{"compound": "Sc7P3", "space_group": "P63mc", "system": "(10-10) surface", "method": "DFT-r2SCAN", "electron work function [eV]": 3.04}
{"compound": "MgAgAs", "space_group": "Pnma", "system": "(410) surface", "method": "DFT-r2SCAN", "electron work function [eV]": 4.72}